Computed values

Within DFT-LDA, Y4Ni2AlGa in P4/mmm (remark: doubtful: it includes the strain energy of another functional's geometry) is found to have an energy of mixing from Y2NiGa and Y2NiAl in the P4/mmm structure of 5.276 meV/atom.